{"compound": "PbTiO₃", "space_group": "C2/c", "system": "lead vacancy (V_Pb)", "method": "r2SCAN with HSE06 band edges", "remark": "further charges may be stable", "ε(2-/2+) − E_v [eV]": 0.91, "E_c − ε(2-/2+) [eV]": 2.95}
{"compound": "CsSm(CO₃)₂", "space_group": "C2/c", "system": "zirconium-for-samarium substitution (Zr_Sm)", "method": "r2SCAN with HSE06 band edges", "0–0 transition energy for hole capture starting from charge state 0 [eV]": 4.30, "Franck–Condon relaxation energy on hole trapping by the 0 charge state [eV]": 0.99, "⟨ħω⟩ (h⁺ capture, initial q = 0) [meV]": 92, "classical activation energy for non-radiative capture of a hole by the defect with charge 0 [eV]": 2.76, "PL peak position for radiative hole capture by the 0 charge state [eV]": 3.31, "emission bandwidth at 300 K for hole capture by a center of charge 0 [eV]": 0.73}
{"compound": "wurtzite BeO", "space_group": "P63mc", "system": "O vacancy", "method": "hybrid DFT (HSE06)", "remark": "some electrons of v_O(-4) may be the host's own; v_O(-4) has rearranged away from the named sites; v_O(-4) may not be converged; the host may rearrange around v_O(-4)", "total magnetisation (charge state -4) [Bohr magnetons]": 0}
{"compound": "CaHgPb", "space_group": "P6₃/mmc", "system": "(0001) surface plane, terminated by half a plane of Ca, with HgPb beneath", "method": "DFT (r2SCAN)", "outward shift δz of outer Ca atoms with respect to mid-slab [Å]": -0.49}
{"compound": "Ba4GeSiS8", "space_group": "Pmc21", "system": "(100) surface, ending in S over Ba2SiS2, from the bulk band edges", "method": "hybrid DFT (HSE06)", "ionization potential (IP) [eV]": 6.28}
{"compound": "Ca3Al2O6", "space_group": "I4/mmm", "system": "F on O's site, site 8g at 0 0.5 0.08", "method": "hybrid DFT (HSE06)", "ε(0/+) − E_v [eV]": 3.65, "E_c − ε(0/+) [eV]": 0.56, "ε(-/0) − E_v [eV]": 3.96, "E_c − ε(-/0) [eV]": 0.24}
{"compound": "alpha-CaH₂", "system": "interstitial hydrogen (Hᵢ), at the allowed chemical potentials that minimize its formation energy", "method": "r2SCAN with HSE06 band edges", "formation energy E_f of the defect with charge +1 for a Fermi level at the top of the valence band [eV]": -0.41, "formation energy E_f of the defect with charge 0 for a Fermi level at the top of the valence band [eV]": 2.54, "formation energy E_f of the defect with charge -1 for a Fermi level at the top of the valence band [eV]": 4.32}
{"compound": "delafossite CuAlO₂", "space_group": "R-3m", "system": "carbon-for-oxygen substitution (C_O)", "method": "hybrid DFT (HSE06)", "ε(0/+) − E_v [eV]": 0.27, "E_c − ε(0/+) [eV]": 3.21, "ε(-/0) − E_v [eV]": 1.66, "E_c − ε(-/0) [eV]": 1.83, "ε(2-/-) − E_v [eV]": 2.45, "E_c − ε(2-/-) [eV]": 1.04}
{"compound": "sapphire (Al₂O₃)", "system": "boron-for-oxygen substitution (B_O), at the allowed chemical potentials that minimize its formation energy", "method": "r2SCAN with HSE06 band edges", "remark": "further charges may be stable", "formation energy E_f of the defect with charge -3 for a Fermi level at the top of the valence band [eV]": 25.49}
{"compound": "NbVO4", "space_group": "C2/m", "system": "(010) surface, ending in half a plane of NbVO4 over NbVO4, from the bulk band edges", "method": "r2SCAN+U", "CBM depth below vacuum [eV]": 3.54}
{"compound": "YIrIn₅", "space_group": "P4/mmm", "system": "(100) surface plane, YIrIn₂-terminated, with 3 In beneath", "method": "DFT (r2SCAN)", "WF [eV]": 4.11}
{"compound": "MgHgSn₂P₄", "space_group": "I-4", "system": "aluminum-for-tin substitution (Al_Sn), 2b site (0, 0, 0.5), under growth conditions most favorable to the defect", "method": "r2SCAN+rVV10 with HSE06 band edges", "formation energy E_f of the defect with charge +1 for a Fermi level at the top of the valence band [eV]": 1.78, "formation energy E_f of the defect with charge 0 for a Fermi level at the top of the valence band [eV]": 1.20, "formation energy E_f of the defect with charge -1 for a Fermi level at the top of the valence band [eV]": 1.23}
{"compound": "CsCuBr₃", "space_group": "C222₁", "system": "(001) surface plane, terminated by half a plane of CsBr, with Br beneath, from the bulk band edges", "method": "hybrid DFT (HSE06)", "ionization potential (IP) [eV]": 6.99}
{"compound": "wurtzite GaN", "space_group": "P6₃mc", "system": "scandium-for-gallium substitution next to interstitial gallium (Sc_Ga–Gaᵢ)", "method": "hybrid DFT (HSE06)", "remark": "Sc_Ga–Ga_i(+3) has rearranged away from the named sites", "total magnetisation (charge state +3) [Bohr magnetons]": 0}
{"compound": "Ca₂IrO₄", "space_group": "Cmmm", "system": "(110) surface plane, terminated by half a plane of Ca, with O beneath", "method": "DFT (r2SCAN)", "direction-averaged surface stress (tensile positive) [N/m]": -0.1}
{"compound": "AlTaO₄", "space_group": "C2/m", "system": "interstitial tantalum (Taᵢ)", "method": "r2SCAN with HSE06 band edges", "emission bandwidth at 300 K for hole capture by a center of charge +3 [eV]": 0.65}